Computed values

We ran r²SCAN on Co2GaB (Pmm2) and found that its largest atom-resolved magnetic moment is 1.29 μB, its volume magnetization μ_0M is 0.03 T and its modulus of the electron spin polarization P(E_F) is 2 %.
We ran r²SCAN+U on V2SiO6 (P21) (remark: the magnetic order is undecided) and found that its largest atom-resolved magnetic moment is 0.90 μB, its volume magnetization μ_0M is 0.24 T and its FM stabilisation energy against the most favourable competing order is 0.0 meV per magnetic atom.
We ran r²SCAN+rVV10 on Au2(O2)F6 (P-1) and found that its largest atom-resolved magnetic moment is 0.57 μB, its volume magnetization μ_0M is 0.00 T and its FM stabilisation energy against the most favourable competing order is -8 meV per magnetic atom.
When Mn3Hg (P-4m2) is calculated with r²SCAN, the largest atom-resolved magnetic moment is 4.06 μB, the volume magnetization μ_0M is 0.00 T, the modulus of the electron spin polarization P(E_F) is 0.00 % and the FM stabilisation energy against the most favourable competing order is -38 meV per magnetic atom.
When Y2VTe5 (yttrium vanadium telluride) (C2/m, monoclinic) is calculated with r²SCAN+rVV10, the largest atom-resolved magnetic moment is 2.52 μB, the volume magnetization μ_0M is 0.00 T and the FM stabilisation energy against the most favourable competing order is -31 meV per magnetic atom.
When intermetallic TaV2In (F-43m, cubic) is calculated with r²SCAN, the largest atom-resolved magnetic moment is 2.01 μB, the volume magnetization μ_0M is 0.01 T and the modulus of the electron spin polarization P(E_F) is 21 %.
When YCoMnF7 (yttrium cobalt manganese fluoride) (P2_1/c, monoclinic) is calculated with r²SCAN+U, the largest atom-resolved magnetic moment is 4.25 μB, the volume magnetization μ_0M is 0.00 T and the FM stabilisation energy against the most favourable competing order is -15 meV per magnetic atom.
When ZrMo2O5 (zirconium molybdenum oxide) (P1, triclinic) is calculated with r²SCAN (remark: the magnetic order is undecided), the largest atom-resolved magnetic moment is 0.97 μB, the volume magnetization μ_0M is 0.03 T, the modulus of the electron spin polarization P(E_F) is 21 % and the FM stabilisation energy against the most favourable competing order is 0.0 meV per magnetic atom.
When intermetallic CaCo3Cu5 (P6/mmm, hexagonal) is calculated with r²SCAN (remark: the magnetic order is undecided), the largest atom-resolved magnetic moment is 1.99 μB, the volume magnetization μ_0M is 0.53 T, the modulus of the electron spin polarization P(E_F) is 37 % and the FM stabilisation energy against the most favourable competing order is 1 meV per magnetic atom.
We ran r²SCAN on Al2WO5 (aluminum tungsten oxide) (P4/mmm, tetragonal) and found that its largest atom-resolved magnetic moment is 1.07 μB, its volume magnetization μ_0M is 0.00 T and its FM stabilisation energy against the most favourable competing order is -2 meV per magnetic atom.
We ran r²SCAN on Co3MnO8 (cobalt manganese oxide) (Cmmm, orthorhombic) and found that its largest atom-resolved magnetic moment is 2.34 μB, its volume magnetization μ_0M is 0.00 T, its modulus of the electron spin polarization P(E_F) is 100 % and its FM stabilisation energy against the most favourable competing order is -38 meV per magnetic atom.
When Sr2AlS3 (strontium aluminum sulfide) (P2/c, monoclinic) is calculated with r²SCAN, the largest atom-resolved magnetic moment is 0.21 μB, the volume magnetization μ_0M is 0.00 T and the FM stabilisation energy against the most favourable competing order is -14 meV per magnetic atom.
When intermetallic Hf2V5Ni3 (R-3m, rhombohedral) is calculated with r²SCAN, the largest atom-resolved magnetic moment is 1.66 μB, the volume magnetization μ_0M is 0.00 T and the modulus of the electron spin polarization P(E_F) is 0.00 %.
We ran r²SCAN+rVV10 on Pb2Au4O8(O2) (P2/c, monoclinic) and found that its largest atom-resolved magnetic moment is 0.55 μB, its volume magnetization μ_0M is 0.00 T and its FM stabilisation energy against the most favourable competing order is -19 meV per magnetic atom.
When GeMoO4 (Cc, monoclinic) is calculated with r²SCAN (remark: the magnetic order is undecided), the largest atom-resolved magnetic moment is 0.15 μB, the volume magnetization μ_0M is 0.00 T and the FM stabilisation energy against the most favourable competing order is 0.0 meV per magnetic atom.
We ran r²SCAN on FeTa3N6 (iron tantalum nitride) (Pcca, orthorhombic) and found that its largest atom-resolved magnetic moment is 3.63 μB, its volume magnetization μ_0M is 0.00 T and its FM stabilisation energy against the most favourable competing order is -174 meV per magnetic atom.